First-principles data

compound  space group  case  method  remark  Fermi-contact hyperfine coupling a for silicon-29 [MHz]  ²⁹Si anisotropic hyperfine parameter b (with A∥ = a + 2b) [MHz]
silicon  -  point defect Tl_Si, charge 0, spin 1/2, about C3v symmetry, nucleus: Si with 4 Si at 2.35 to 2.36 Å, 6.14 Å from the atom with the most spin, mean of 3 alike  r²SCAN on HSE06 geometries  probably depends on the cell's size; the isotropic part lacks core polarization  -6.05  -3.27
β-silicon nitride  -  point defect Ta_i, charge 0, spin 1/2, about S6 symmetry, nucleus: Si with 4 N at 1.73 to 1.75 Å, 3.48 Å from the atom with the most spin, mean of 6 alike  DD-PBE0 on HSE06 geometries  the isotropic part lacks core polarization  -0.62  -0.35
4H-silicon carbide  P63mc  V_C–F_C center, 4H polytype, charge 0, spin 1/2, on the quasi-cubic site of C and the quasi-cubic site of C, about C1 symmetry, nucleus: Si with 3 C at 1.83 to 1.86 Å, with the most spin  PBEsol on HSE06 geometries  the isotropic part lacks core polarization  -241  -52.0
disilicon dinitride oxide  Cmc21  point defect Ti_Si, charge -1, spin 1/2, about C1 symmetry, nucleus: Si with 1 O at 1.63 Å and 3 N at 1.67 to 1.74 Å, 3.23 Å from the atom with the most spin  DFT-HSE06  the isotropic part lacks core polarization  -31.2  -1.45
hafnium orthosilicate  I41/amd  H_i–N_O center, charge +1, spin 1/2, about C1 symmetry, nucleus: Si with 3 O at 1.60 to 1.61 Å and 1 N at 1.75 Å, 1.75 Å from the atom with the most spin  r²SCAN on HSE06 geometries  this charge is never the stable one; the isotropic part lacks core polarization  28.9  -0.23
low quartz (silicon dioxide)  -  Sn_Si–N_O center, charge 0, spin 1/2, about C1 symmetry, nucleus: Si with 3 O at 1.60 to 1.62 Å and 1 N at 1.71 Å, 1.71 Å from the atom with the most spin  r²SCAN on HSE06 geometries  the isotropic part lacks core polarization  40.0  0.58
zinc-blende SiGe  -  point defect Cu_i, an ordered alloy, charge 0, spin 1/2, about Td symmetry, nucleus: Si with 4 Ge at 2.40 Å, 7.21 Å from the atom with the most spin, mean of 4 alike  DD-PBE0 on HSE06 geometries  probably depends on the cell's size; rough, as it's sensitive to the k-mesh; the isotropic part lacks core polarization  -9.56  -0.07
zircon-type ZrSiO4  -  point defect V_Si, charge -1, spin 1/2, about C1 symmetry, nucleus: Si with 4 O at 1.62 to 1.63 Å, 2.94 Å from the atom with the most spin  PBEsol on HSE06 geometries  the state is in doubt; the isotropic part lacks core polarization  -0.06  -0.46